DFT results

compound; space group; theory; shear modulus (Hill average) [GPa]; Young's modulus (Hill average) [GPa]; Poisson's ratio (Hill average)
HfSnTe4; C2/m; rev-vdW-DF2; 12.87; 33.65; 0.307